We ran TM on TbNbO4 in C2/c and found that its net magnetic moment is 1.00 μB per atom. We ran GGA-PBEsol on a (10-10)-oriented surface of La3CrAl3Ge2 in P-62m (12.4-Å-thick slab) and found that its net magnetic moment is 0.33 μB per atom. We ran BEEF-vdW on VFePt2 in Pmmn (remark: doubtful) and found that its net magnetic moment is 0.46 μB per atom. When a (11-20)-oriented surface of SrRhF6 in R-3m (3.6-Å-thick slab) is calculated with GGA-PBEsol, the net magnetic moment is 0.12 μB per atom. We ran r2SCAN meta-GGA on Sr4MoWO8 in Cmmm and found that its net magnetic moment is 0.14 μB per atom. We ran HSE06 hybrid DFT on a (100)-oriented surface of Ba2Fe2OSe2F2 in I4/mmm (4.1-Å-thick slab) and found that its net magnetic moment is 0.89 μB per atom. When the (010) surface of GdO2 in C2/m (7.8 Å film) is calculated with HISS, the net magnetic moment is 2.33 μB per atom. When a (100)-oriented slab of MoCo2Pt (~7 Å thick, outermost Co replaced by Ir) is calculated with GGA-PBEsol, the net magnetic moment is 0.28 μB per atom. When Ru3Co5 in Pmm2 is calculated with BEEF-vdW, the net magnetic moment is 0.88 μB per atom. We ran GGA-PBEsol on Co10Ni3Pt3 in Imm2 and found that its net magnetic moment is 1.26 μB per atom. We ran GAM on a 2D sheet of CoSb2F12 in P-1 (N = 2 layers) and found that its net magnetic moment is 0.20 μB per atom. We ran GGA-PBEsol on a (10-10)-oriented surface of V4Au2CN in P-3m1 (5.0-Å-thick slab) and found that its net magnetic moment is 0.30 μB per atom.